Ba1 Ga2 Mg1 Pt2 (C2/m, no. 12) was studied in GGA-PBEsol, where its V/N equals 21.1 Å3/atom. NaLiNb2Se4 (P-3m1) was studied in PET-MAD-S 1.6 (machine-learned potential), where its E_form equals -1.23 eV atom⁻¹. Ga3 N2 P1 (Cmc21, no. 36) was studied in PBEsol+D3, where its computed minimum vertical band gap equals 1.833 eV. Within GGA-PBEsol, a neutral Sc vacancy (site 2 of 2) in La3ScO6 (R-3) (40-atom cell, from the pure elements) is found to have an energy of formation of 13.40 eV. Al substituting for Si in LaRh6Si3Sb (P-6m2) (1 in 9) was studied in r2SCAN-L, where its average DOS within approximately ±0.4 eV of the Fermi level equals 0.416 states/eV per atom. A S_N center (next to 3 Hf and 3 Sc) in Hf3 N8 Sc4 Ta1 (R-3m, no. 166) (sublattice concentration 1/16) was studied in GGA-PBEsol, where its average DOS within approximately ±0.4 eV of the Fermi level equals 0.263 states/eV per atom. Within TM, an As_Ir center in Ir (iridium) (I4/mmm, no. 139) (sublattice concentration 1/36) (remark: doubtful: it includes the strain energy of another functional's geometry) is found to have a ΔE_sub of 1.08 eV. Within B3LYP, double perovskite MgLa2GeO6 is found to have a computed maximum bandgap in the neighbourhood of the Fermi energy of 6.488 eV and a computed E_LUMO − E_HOMO of 6.488 eV. HfPtNiZn (I-4m2) was studied in GGA-PBEsol, where its E_form equals -0.66 eV atom⁻¹. MgHgSe2 (Cm) was studied in PET-MAD-S 1.6 (machine-learned potential), where its V/N equals 28.0 Å3/atom. Ga4 In1 Mg1 O8 (F-43m, no. 216) was studied in GGA-PBEsol, where its E_form equals -1.94 eV atom⁻¹. Within HSE06, an O4 Ti1 V1(010) slab (Imm2, no. 44) (5.6-Å-thick slab) is found to have an ionization potential (IP) of 6.18 eV.